Rb2Nb6VCl18 [R-3, no. 148] by r²SCAN+U -> principal EFG component Vzz at the Rb site 0.67 ×10²¹ V/m², (Vxx − Vyy)/Vzz at the Rb site 0.00, absolute value of the nuclear quadrupole coupling constant of rubidium 2.18 MHz, position of the highest-frequency peak in the rubidium NQR spectrum 1.09 MHz, principal EFG component Vzz at the Nb site -7.26 ×10²¹ V/m², (Vxx − Vyy)/Vzz at the Nb site 0.01
MnAmI6 [C2/m, no. 12] by r²SCAN+U+rVV10 -> principal EFG component Vzz at the Mn site -0.52 ×10²¹ V/m², (Vxx − Vyy)/Vzz at the Mn site 0.01, absolute value of the nuclear quadrupole coupling constant of manganese 4.13 MHz, position of the highest-frequency peak in the manganese NQR spectrum 1.24 MHz